triclinic Zr(SCN)2S (P-1), scheme: MBD-FI, parts: layers | PBE+MBD-FI | equilibrium volume V_0 calculated with PBE+MBD-FI 22.30 Å³ per atom | energy of exfoliation from PBE with the MBD-FI many-body dispersion correction 9.1 meV Å⁻²